Simulation summary

| formula | space group | case | theory | n-type Seebeck coefficient S (CRTA, n = 10²⁰ cm⁻³, T = 600 K) [μV K⁻¹] | n-type conductivity mass at 600 K and a doping level of 10²⁰ cm⁻³ [m₀] | complexity factor Nv*K* at an electron doping level of 10²⁰ cm⁻³ and T = 600 K | peak thermoelectric power factor (PF) for electrons at 600 K with a constant relaxation time of 10 fs [μW/(cm K²)] | doping-optimised n-type power factor along the most favourable axis at 600 K for a 10 fs scattering time [μW/(cm K²)] | n-type power factor anisotropy at 600 K (best-axis peak over worst-axis value at the same doping) |
|---|---|---|---|---|---|---|---|---|---|
| Ga2GeSe | I-42d, No. 122 | temperature: 600, bands: hse06, doping: 20 | Boltzmann transport at a constant relaxation time (r2SCAN's bands fitted to HSE06's, with spin-orbit coupling) | -133 | 0.18 | 5.4 | 37.2 | 39.5 | 1.1 |